crystal; symmetry; method; remark; Drude ħω_p (c-axis component) [eV]
Ca2 Ga3 Y1; P4/mmm; DFT (PBEsol); doubtful; 3.793